Compound  Symmetry  Case  Functional  Remark  Result
yttrium aluminum garnet (Y3Al5O12)  -  Ag_Y defect  HSE06  this charge state isn't settled  Ag–O nearest-neighbour bond length for charge +3 2.03 Å; Ag off-site displacement, q = +3 0.44 Å
Cu on the Si site at the Σ9 (221)[1-10] symmetric tilt GB in CaF₂-type CoSi2  -  2.36 solute atoms per nm²  r2SCAN  -  min. Cu-Si interatomic distance, d_min 2.25 Å; min. Cu-Co interatomic distance, d_min 2.29 Å; net atomic charge of the Cu solute from Bader analysis -0.19 e; increase in normal expansion over the pure, solute-free grain boundary -0.05 Å
rutile (TiO2)  -  Al_Ti–Ga_Ti complex, charge -1, spin 1/2, about C1 symmetry, nucleus: O with 1 Al at 1.96 Å, 1 Ga at 2.06 Å and 1 Ti at 2.19 Å, with the most spin  r²SCAN on HSE06 geometries  this charge is never the stable one; in a test radical the isotropic part was over 25% off the all-electron value  isotropic ¹⁷O HFCC -99.1 MHz; electron–nuclear dipolar coupling constant T for ¹⁷O (A∥ = A_iso + 2T) -119 MHz
amorphous oxide with a metal composition of In:Ga:Zn = 1:3:6  -  Zn atom (bonded to 5 O; 2.37 Å from the defect) at an O vacancy (charge +2; the missing O was bonded to 3 In and 1 Zn; nearest metals Zn at 2.4 Å, In at 2.4 Å, In at 2.5 Å, In at 2.7 Å and In at 2.9 Å)  LAK on r²SCAN geometries  such values missed their lab check; a learned potential made the glass; includes a lasting rearrangement of the glass  ⁶⁷Zn NMR quadrupolar coupling parameter C_Q 37.4 MHz
Ti–O bond cleavage in Ti(OH)3-OTi(OH)3 (a cluster model of TiO2) by H2O2 in aqueous solution with the reagent's O–O bond left intact  -  3 further explicit waters, etchant at 1 mol/L, a path on which the metal first binds the new group  ωB97M-V/C-PCM//B3LYP-D4  this method missed its lab check; includes the metal's uptake of water; the metal may hold too few waters; forms with a further bridge, which can be much lower, were left out  Gibbs free energy of the reactant complex relative to the separated reactants at 25 °C -6.1 kJ/mol; G_rel of the 1st TS (forming Ti–O bond, 25 °C, zero at separated reactants) -6.5 kJ/mol; relative Gibbs energy of intermediate 1 (bond intact, new group other than H2O on the metal center, 25 °C, separated reactants = 0) -14.5 kJ/mol; TS2 free energy referenced to the free reactants (H-transfer step, T = 25 °C) -3.0 kJ/mol; G(INT2) − G(separated reactants) at 25 °C (bond intact, new non-aqua ligand on the metal) -30.2 kJ/mol; ΔG‡ for H transfer via TS3 measured from the separated reactants at 25 °C -28.1 kJ/mol
N on O's site in amorphous Ga-Zn oxide (Ga:Zn = 2:1)  -  at an O site originally bonded to Ga at 1.80 Å, Ga at 1.84 Å, Zn at 2.13 Å  HSE06 (relaxed in HSE06)  a learned potential made the glass; not checked against measurements, and a related check on crystals missed; one site in one model  E(+/-) - E_VBM 1.46 eV
OH–Si(111) with one OH on every atop site  -  band of the Si-O stretch of OH bonded to Si (5 modes per cell) at the reacting site before the step O-H* + MoO2Cl2 → O-MoO2Cl* + HCl, 1.2 nm² cell  r²SCAN+rVV10  an idealized termination  mean bond length ⟨r⟩ of the stretching bonds 1.672 Å; Cartesian harmonic force constant k coupling the two atoms along their bond 22.7 eV/Å²
B1 MgO  -  Cu_Mg defect, net spin 2 μB at charge +1 and 1 μB at charge 0  HSE06  -  configuration-coordinate difference ΔQ between the q = +1 and q = 0 equilibrium geometries 1.31 amu^½ Å; largest single-atom relaxation between charge states +1 and 0 0.17 Å
TiN(111) slab capped by a complete O plane in place of the next N plane, with one O–H bond per three capping O atoms  -  surface O atom (bonded to 3 Ti; accepting an H bond from N; 0.1 Å below the adsorbate-free surface's top heavy atom; one of 3 alike) beside reacted Hf(NEtMe)4 (turned into C12H35HfN4 (with H3 from the slab, on O)), coverage 0.62 per nm²  PBEsol ΔSCF on r²SCAN+rVV10 geometries  its lab check passed, but had no case like this; an idealized termination; other products may be lower; the hole is probably overscreened in this small cell  O 1s core-level binding energy relative to EF (calibrated against one experimental peak) 530.53 eV
gaseous GaMeCl2  -  name: dichloro(methyl)gallium  binary-encounter-Bethe (BEB) theory on G0W0 levels//ωB97X-D3(BJ)  not checked against measurements  electron energy at the ionization cross section maximum 72 eV
perovskite BaTiO3 with 2 Ba replaced by Bi and 2 Ti by Sc in a supercell of 8 formula units  -  one quasi-random cell, stress-free, space group Cm, pseudocubic axes a ≤ b ≤ c  PBEsol  not checked against measurements  a-axis lattice constant 3.981 Å; lattice parameter b 3.981 Å; unit cell parameter c 4.132 Å; V per formula unit 65.47 Å³; mean bridging-anion bond angle between neighbouring octahedra 168.8 deg; maximum deviation from 90° of the angles between lattice vectors 0.5 deg
m-HfO2  -  F_O–Mg_Hf complex, charge 0, spin 1/2, on the O site with 3 Hf at a mean 2.08 Å, about C1 symmetry, nucleus: Hf with 7 O at 2.04 to 2.23 Å, 2.23 Å from the atom with the most spin  DD-PBE0 on HSE06 geometries  this charge is never the stable one  Voronoi spin population of the atom -0.012 electrons
β-Si3N4(0001) with 6.0 NH2 and 6.0 NH per nm²  -  reaction N-H* + N-InMe2* → (N)2InMe* + CH4 (later ligand exchange; following N-H* + InMe3 → N-InMe2* + CH4; the grafted In is bonded to one N and two NH2 of the surface), 1.50 nm² cell  r²SCAN+rVV10  -  E_HOMO − E_vac of the slab before the reaction step -4.64 eV; slab ε_LUMO referenced to the vacuum level (before reaction) -0.91 eV; out-of-plane dipole moment change per cell from the starting surface to the transition state (outward positive) 0.11 e Å
amorphous In-Zn oxide (In:Zn = 1:2)  -  O atom (bonded to 1 In and 3 Zn; 2.92 Å from the defect) at an O vacancy (charge +2; the missing O was bonded to 1 In and 3 Zn; nearest metals Zn at 2.0 Å, Zn at 2.1 Å, Zn at 2.5 Å, In at 2.8 Å and In at 2.9 Å)  r2SCAN  such values missed their lab check; a learned potential made the glass; includes a lasting rearrangement of the glass  ¹⁷O quadrupolar coupling constant C_Q 2.30 MHz; electric-field-gradient (EFG) asymmetry η 0.88
pristine Ir(111) slab  -  band of the Ir-C stretch of CH2 bonded to C and Ir (one mode per cell) at the reacting site after the step ZnEt2 → ZnEt* + Et*, 1.0 nm² cell  r²SCAN+rVV10  the product may have lower forms  mean bond length ⟨r⟩ of the stretching bonds 2.128 Å
HI(ads) → H(ads) + I(ads) on Ni/Si-terminated NiSi(111) with a preadsorbed I coverage of 6.0 nm⁻²  -  1.16 nm² cell  harmonic transition-state theory on optB88-vdW//rev-vdW-DF2  the same calculation in rev-vdW-DF2 missed its lab check on clean surfaces' barriers  log10 of the reactive uptake coefficient at 300 °C, excluding site blocking by the layer -6.3
trigonal Pt2Al3  P-3m1  unsupported (10-10) film with a thickness of 1.17 nm, made, 10 atomic layers, both faces Al-terminated  RPBE on rescaled r²SCAN geometries  -  g(EF), electronic density of states per atom at the Fermi level 0.159 states/(eV atom)
bare (110) surface of GaP  -  etch step *PH2 + *PH → *P + PH3(g) (PH3 forming from PH2 and a neighbouring PH; once the site has reacted with 3 HBr), 1.25 nm² cell  r²SCAN+rVV10  the product's form varies between like surfaces  outward dipole difference per cell, μ_final − μ_initial, between the surfaces after and before the step, with any gaseous product desorbed -0.23 e Å
amorphous Ga-Zn oxide (Ga:Zn = 1:1)  -  O atom (bonded to 2 Ga and 2 Zn; 3.40 Å from the defect) at interstitial H (charge -1; as a hydroxyl; nearest metals Zn at 2.4 Å, Ga at 2.5 Å, Ga at 2.6 Å, Zn at 2.7 Å and Ga at 3.0 Å)  HSE06 on r²SCAN geometries  such values missed their lab check; a learned potential made the glass; metals trap two of the electrons; includes a lasting rearrangement of the glass  ¹⁷O quadrupolar coupling constant C_Q 2.22 MHz
gallium zinc oxide (amorphous, 5 Ga per 1 Zn)  -  O atom (bonded to 3 Ga at 1.87 to 1.91 Å), defect-free, quenched sample 3  LAK on r²SCAN geometries  such values missed their lab check; a learned potential made the glass; the sign means little, as η is near 1  ¹⁷O quadrupolar coupling constant C_Q 3.47 MHz
tetragonal (P42/nmc) HfO2 with Pr on 18.8% of the cation sites and compensating vacancies on 4.69% of the O sites  -  stress-free, one quasi-random Hf26Pr6O61 cell  PBEsol  the same calculation in r2SCAN+rVV10 missed its lab check; the tetragonal cell is distorted, and is tetragonal only on average; nearer to cubic than to tetragonal  εr^S (static, mean) 30.4; minimum principal static dielectric constant (clamped, constant strain) 26.7; middle principal static relative permittivity at fixed strain 28.5; highest principal static k value at fixed strain 35.9
gaseous SiCl(OH)  -  name: chloro(hydroxo)silicon  binary-encounter-Bethe (BEB) theory on G0W0 levels//ωB97X-D3(BJ)  not checked against measurements  total electron ionization cross section at 100 eV 8.20 Å²; total electron ionization cross section at 200 eV 6.41 Å²; total electron ionization cross section at 500 eV 3.72 Å²; total electron ionization cross section at 1000 eV 2.24 Å²
layered hexagonal AlN (layers constrained to be planar) co-doped with 2.08% Hf on the cation sublattice and 2.08% C on the anion sublattice  -  stress-free, one quasi-random Al47HfCN47 cell  r²SCAN+rVV10  not checked against measurements  a-axis lattice constant 3.301 Å; c lattice parameter 4.161 Å
(100)-oriented Si0.5Ge0.5 with a 2×1 surface whose dimer atoms each carry one H  -  etch step (*GeH)(*Si)2SiH + H(g) → (*Si)2SiH2 + *GeH• (H• breaking the Si-Ge dimer bond, from the Si side), at a site with one Si that starts bonded to H at 1.49, Si at 2.35, Si at 2.36 and Ge at 2.46 Å, whose 2.46 Å bond breaks, 1.22 nm² cell  r²SCAN+rVV10  its k-points omit Γ, so the gap may be too wide; one random arrangement of the alloy  E_HOMO − E_vac of the slab before reaction -5.06 eV; position of the slab's lowest empty level prior to reaction, with the vacuum level set to zero -3.38 eV